Computed values

compound  symmetry  theory  formation energy [eV per atom]  experiment
Zintl phase NaTl  -  DFT (r2SCAN)  -0.17  formation enthalpy = -33.08 kJ/mol (298 K)
NaCaTiCl6  C2/c  r2SCAN+U+rVV10  -2.21  -